Computed values

* La2Ni3RhSn4 (P-4m2): DFT (r2SCAN) worst-axis resistivity scaling figure of merit ρ0 × λ 23.8 ×10⁻¹⁶ Ω m², current spin polarisation P 13 %
* Au2In2Bi (Cmc21): DFT (r2SCAN) worst-axis resistivity scaling figure of merit ρ0 × λ 22.9 ×10⁻¹⁶ Ω m²
* Ni2InGe (P21/m): DFT (r2SCAN) worst-axis resistivity scaling figure of merit ρ0 × λ 15.6 ×10⁻¹⁶ Ω m²
* Co3InSn5 (P6/mmm): DFT (r2SCAN) worst-axis resistivity scaling figure of merit ρ0 × λ 16.3 ×10⁻¹⁶ Ω m², current spin polarisation P 14 %
* BaLaIr4Ge4 (P4/mmm): DFT (r2SCAN) worst-axis resistivity scaling figure of merit ρ0 × λ 26.5 ×10⁻¹⁶ Ω m²
* ordered ScGe0.5Si0.5 (P21/m): DFT (r2SCAN) worst-axis resistivity scaling figure of merit ρ0 × λ 55.6 ×10⁻¹⁶ Ω m²
* Rh2AsO6 (Pnnm): DFT (r2SCAN) worst-axis resistivity scaling figure of merit ρ0 × λ 63.6 ×10⁻¹⁶ Ω m², current spin polarisation P -100 %
* MnPd4Sn (C2/m): DFT (r2SCAN) worst-axis resistivity scaling figure of merit ρ0 × λ 19.4 ×10⁻¹⁶ Ω m²